Calculated properties

| Formula | Symmetry | Case | Functional | Remark | Result |
|---|---|---|---|---|---|
| Cu2O(100) slab with 5.6 bridge-bonded OH per nm² (native Cu oxide model) | - | ethanol adsorbed, 1.43 nm² periodic slab model | transition-state theory on r2SCAN+rVV10 | not checked against measurements | Arrhenius desorption activation energy of the intact molecule at 250 °C 0.67 eV; log10 of the pre-exponential factor for molecular desorption in s⁻¹ at 250 °C 16.6; log10(k_des/s⁻¹) for molecular desorption at 150 °C 8.6; log10(k_des/s⁻¹) for molecular desorption at 250 °C 10.1; log10(k_des/s⁻¹) for molecular desorption at 350 °C 11.1; log10(k_des/s⁻¹) for molecular desorption at 450 °C 11.9 |
| H interstitial in amorphous Ga-Zn-O (Ga:Zn = 1:2) | - | mean over 8 sites with 3 Zn around the hydroxyl's O | hybrid DFT (HSE06) | a learned potential made the glass; not checked against measurements | lowest barrier for a single proton hop to another O in the +1 charge state 0.60 eV |
| electron-induced loss of a singly charged bromine cation from gas-phase MoBr5 leaving neutral MoBr4 and 2 free electrons | - | - | ωB97M-V//ωB97X-D3(BJ) | not checked against measurements | 0 K thermochemical threshold energy 12.67 eV |
| wurtzite Al0.67Sc0.33N with Ca on 2.08% of the cation sites and O on 2.08% of the anion sites | - | stress-free, one quasi-random Al31Sc16CaN47O cell | DFT (LDA) | the same calculation in r2SCAN+rVV10 missed its lab check | ordinary component of the high-frequency dielectric tensor, E ⊥ c 5.37; extraordinary component of the high-frequency dielectric tensor, E ∥ c 5.65 |
| arsenic–rhodium neutral-atom pair in isolation | - | lowest-energy electronic solution found | scalar-relativistic r2SCAN | - | excitation energy from the lowest to the next electron configuration found at 1 Å 0.72 eV; excitation energy from the lowest to the next electron configuration found at 1.1 Å 0.03 eV; excitation energy from the lowest to the next electron configuration found at 1.2 Å 0.37 eV; excitation energy from the lowest to the next electron configuration found at 1.3 Å 0.05 eV; excitation energy from the lowest to the next electron configuration found at 1.4 Å 0.30 eV; excitation energy from the lowest to the next electron configuration found at 1.5 Å 0.42 eV |
| N on O's site in amorphous In-Zn oxide (In:Zn = 1:3) | - | at an O site originally bonded to In at 2.08 Å, In at 2.11 Å, Zn at 2.15 Å, In at 2.35 Å | hybrid DFT (HSE06) | a learned potential made the glass; not checked against measurements, and a related check on crystals missed; a single hole may be bound too weakly; one site in one model | effective Hubbard correlation energy U of the defect -0.78 eV |
| clean Ge(100)-p(2×2) with buckled dimers | - | Si atom (in C3H9Si; bonded to 3 C, and to Ge of the surface) of the adsorbed product of the step SiMe3(NMe2) → SiMe3* + NMe2*, 0.78 nm⁻² coverage | HSE06 ΔSCF on r2SCAN+rVV10 geometries | its lab check passed, but had no case like this; the product may have lower forms | Si 2p3/2 core ionization energy (relative to the vacuum level of the surface with no adsorbate, calibrated using one experimental peak) 104.71 eV |
| non-crystalline In2O3 | - | In atom (bonded to 4 O at 2.01 to 2.06 Å), sample 4, generated by quenching, no defect introduced | r2SCAN with semicore states | such values missed their lab check, which had only other elements; a learned potential made the glass | ¹¹⁵In quadrupole coupling C_Q (eQV_zz/h) 112 MHz |
| diamond cubic Si | Fd-3m | Mg on Si's site, charge -1, spin 1/2, about C3v symmetry, nucleus: Mg with 4 Si at 2.49 to 2.66 Å, part of the defect, 2.66 Å from the atom with the most spin | hybrid DFT (HSE06) | the isotropic part lacks core polarization | smallest-magnitude principal value of the ²⁵Mg hyperfine tensor -2.74 MHz; magnesium-25 hyperfine interaction along the principal axis of second-strongest coupling 6.64 MHz; largest-magnitude ²⁵Mg A-tensor eigenvalue 6.64 MHz |
| P42/nmc tetragonal HfO2 containing 12.5% scandium and 12.5% niobium on the metal sites | - | cell and ions relaxed to zero stress, single Hf24Sc4Nb4O64 SQS cell | DFT-PBEsol | the same calculation in r2SCAN+rVV10 missed its lab check | energy above the polar orthorhombic phase (Pca2_1) 54.7 meV per formula unit |
| amorphous In-Ga-Zn-O (In:Ga:Zn = 10:1:1) | - | In atom (neighbours O at 2.04, 2.05, 2.09 and 2.24 Å; nearest metal Zn at 2.98 Å; 2.43 Å from the defect) at an O vacancy (charge +1; the missing O was bonded to 4 In; nearest metals In at 2.2 Å, In at 2.3 Å, In at 2.4 Å and In at 2.7 Å) | HSE06 on r2SCAN geometries | a learned potential made the glass; it may ionize in a larger cell; this form is never the stable one in HSE06 | atomic s spin population ρ_s in the PAW sphere 0.010 electrons; p-projected spin density integrated over the atomic PAW sphere 0.000 electrons; d-orbital spin population in the atom's PAW sphere 0.000 electrons |
| a-InGaO (In:Ga = 1:5) | - | O atom (bonded to 3 Ga; 2.62 Å from the defect) at an O vacancy holding one H (charge +1; as H on metal; the missing O was bonded to 3 Ga; nearest metals Ga at 1.9 Å, Ga at 2.1 Å, Ga at 2.3 Å, In at 3.0 Å and Ga at 3.4 Å) | HSE06 on r2SCAN geometries | such values missed their lab check; a learned potential made the glass | C_Q (e²qQ/h) of ¹⁷O 6.98 MHz |
| monoclinic HfO2 | - | oxygen-site carbon, O site surrounded by 3 Hf atoms averaging 2.08 Å away, m_tot(q = +4) = 0 μB, m_tot(q = +3) = 1 μB, q = +4 not in its ground-state configuration | DD-r2SCAN | it has rearranged away from the named sites | E(+4/+3) - E_VBM 2.76 eV; E_CBM - E(+4/+3) 3.82 eV |
| amorphous In-Ga-Zn-O (In:Ga:Zn = 5:1:3) | - | In atom (bonded to 6 O; 3.19 Å from the defect) at interstitial H (charge +1; as a hydroxyl; nearest metals In at 2.3 Å, In at 2.5 Å, In at 2.6 Å, Ga at 2.6 Å and In at 3.2 Å) | DFT (r2SCAN) | not checked against measurements; a learned potential made the glass; without the cell's charged background, about 0.2 eV higher per unit of positive charge; with the core hole its sign may differ | initial-state In 1s core-level binding energy shift relative to the In average in the defect-free film -0.31 eV; In 1s binding energy shift in the initial-state approximation, relative to the same atom without the defect 0.15 eV |
| atomic F on the Al-terminated γ-TiAl(110) surface | - | indices of the four-atom cell, 1.5 F atoms/nm², most stable site | rev-vdW-DF2 | - | maximal displacement magnitude among host atoms 0.09 angstrom; energy cost of distorting the host lattice 0.10 eV |
| rutile MgF2 | - | interstitial silicon atom | r2SCAN with HSE06 band edges | a lower state may be missing; the host's gap may be too narrow | E(+1/0) - E_VBM 6.96 eV; E_CBM - E(+1/0) 2.50 eV; E(0/−1) - E_VBM 7.90 eV; E_CBM - E(0/−1) 1.57 eV; E(−1/−2) - E_VBM 8.93 eV; E_CBM - E(−1/−2) 0.53 eV |
| gas-phase reaction HfEt4 + H2O → HfEt3(OH) + C2H6 | - | - | ωB97M(2)//PBE0-D3(BJ) | not checked against measurements; the reactants first form a complex; the barrier from the reactants' complex may be much higher | apparent enthalpy barrier of the single step at 298 K, relative to infinitely separated reactants -22.0 kJ mol⁻¹ |
| α-AlF3(01-12) plus one AlF3 unit | - | reaction AlBr* + F* + HBr(g) → AlBr2* + HF(g) at the added Al atom (originally bonded to 5 F), in-plane supercell area: 1.92 nm2 | r2SCAN+rVV10 | not checked against measurements; a state may be metastable | ΔE_uptake of the ligand 0.48 eV |
| the reaction Mo(CH2CHCH2)Cp(CO)2* + H* → MoCp(CO)2* + CH3CHCH2* on Mo(110) | - | - | rev-vdW-DF2 | this method puts whole depositions too far uphill | reaction energy E_rxn, non-interacting separate adsorbates -0.64 eV |
| sulfur–manganese neutral-atom pair in isolation | - | lowest-energy electronic solution found, interaction potential in units of the bare nucleus–nucleus Coulomb energy | scalar-relativistic r2SCAN | not checked against measurements | Coulomb screening function at an internuclear distance of 0.2 Å 0.267; Coulomb screening function at an internuclear distance of 0.25 Å 0.212; Coulomb screening function at an internuclear distance of 0.3 Å 0.167; Coulomb screening function at an internuclear distance of 0.35 Å 0.132; Coulomb screening function at an internuclear distance of 0.4 Å 0.106; Coulomb screening function at an internuclear distance of 0.45 Å 0.0861 |
| H at the coincidence interface of Mo(110) with O-terminated α-quartz SiO2(0001) | - | one solute atom per 1.19 nm², matched at 17:6 surface cells, rotated by 4.7°, SiO2 strained by -0.9% and -4.3% | RPBE | not checked against measurements; an idealized interface, with no sites tried inside the SiO2; the partner has distorted | ΔE_seg for the lowest-energy segregation site, bulk Mo interstitial reference (negative = attractive) -0.97 eV |
| sodium–ruthenium neutral-atom pair in isolation | - | lowest electronic state found, classical scattering, repulsive part of the potential, vs. center-of-mass energy | scalar-relativistic MP2 | not checked against measurements | transport cross-section σ_tr at E = 100 eV 3.38 Å²; transport cross-section σ_tr at E = 300 eV 1.96 Å²; transport cross-section σ_tr at E = 1000 eV 0.969 Å²; transport cross-section σ_tr at E = 3000 eV 0.459 Å² |
| gaseous GaHMeCl | - | name: chlorohydrido(methyl)gallium | ωB97M-V//ωB97X-D3(BJ) | - | Cl 3p character of the vertically ionized orbital 44 %; C 2p character of the vertically ionized orbital 28 %; H 1s character of the vertically ionized orbital 19 %; Ga 4p character of the vertically ionized orbital 4 %; hole-orbital RMS radius (vertical ionisation) 2.1 angstrom |
| R-stacked bilayer WS2 sliding from the AbA BcB to the AbA CaC configuration | - | out-of-plane pressure of 2 GPa, stacking labeled bottom to top, anions in uppercase | rev-vdW-DF2 | not checked against measurements; sensitive to the choice of valence shells | formation energy of a shear domain wall within the FK model 1.312 eV/nm; Frenkel-Kontorova tensile soliton energy 2.084 eV/nm; tensile domain wall width (Frenkel-Kontorova model) 5.03 nm |
| wurtzite AlN | P63mc | C on Al's site, charge 0, spin 1/2, about Cs symmetry, nucleus: Al with 4 N at 1.87 to 1.94 Å, 2.62 Å from the atom with the most spin, mean of 2 alike | DD-PBE0 on HSE06 geometries | - | ²⁷Al C_Q 3.94 MHz; spin density integrated over the atom's Voronoi cell 0.028 electrons |
| amorphous In-Ga-Zn-O (In:Ga:Zn = 5:1:6) | - | O atom (bonded to 1 In and 3 Zn; 2.74 Å from the defect) at interstitial H (charge -1; as a hydroxyl; nearest metals Zn at 2.4 Å, Zn at 2.5 Å, Zn at 2.5 Å, Ga at 2.7 Å and In at 2.8 Å) | HSE06 on r2SCAN geometries | such values missed their lab check; a learned potential made the glass; it may ionize in a larger cell; metals trap two of the electrons, and in HSE06 such forms are almost never as stable as charge +1; includes a lasting rearrangement of the glass | C_Q (e²qQ/h) of ¹⁷O -2.17 MHz |
| bare Cu(111) | - | bis(ethylcyclopentadienyl)ruthenium adsorbed on a full inhibitor layer of trichloro(propyl)silane (bound by Si(nPr)Cl3 → SiC3H7Cl2* + Cl*; 2.0 per nm²), less one molecule per cell,, 1.48 nm² cell, gas at 10 Pa | transition-state theory on rev-vdW-DF2//r2SCAN+rVV10 | not checked against measurements; with estimated vibrations | log10 of the fractional coverage of physisorbed or chemisorbed intact molecules in equilibrium with the gas at 250 °C, not counting reactions -4.9 |
| the gas-phase ion-pair formation e⁻ + InMe(OtBu) → In(OtBu)⁺ + CH3⁻ + e⁻ | - | - | ωB97M-V//ωB97X-D3(BJ) | not checked against measurements | 0 K thermochemical threshold energy 8.77 eV |
| solid Ba(C12H26O6)(hfac)2 (C12H26O6 has SMILES COCCOCCOCCOCCOCCOC) | - | C2/c phase, molecular solid, 4 formula units in each primitive cell | r2SCAN-D4//rev-vdW-DF2 | the same calculation in rev-vdW-DF2 missed its lab check on differences between like compounds | ΔE_sub (static, no vibrations) 148.4 kJ mol⁻¹; enthalpy of sublimation at 298 K, estimated as the static sublimation energy minus 2RT 143.5 kJ mol⁻¹; static sublimation energy (D4 dispersion term only) 94.0 kJ mol⁻¹ |
| CO/TiN(111) (Ti-terminated, clean) | - | associative (non-dissociative) adsorption at 1.08 nm⁻² | vdW-DF2 | the same calculation in r2SCAN+rVV10 missed its lab check | E_ads (negative for stable adsorption) -2.69 eV |
| gas-phase dissociative electron attachment e⁻ + WCl5(OEt) → WCl5⁻ + OEt | - | - | ωB97M-V//ωB97X-D3(BJ) | not checked against measurements; far from the other functionals; a structure keeps a stray imaginary mode | 0 K thermochemical threshold energy -0.99 eV |
| SiClI2(a) → SiClI(a) + I(a) on the Si-terminated (112) face of the tetragonal polymorph of WSi2 | - | - | r2SCAN+rVV10//rev-vdW-DF2 | not checked against measurements | reaction energy E_rxn, non-interacting separate adsorbates -0.61 eV |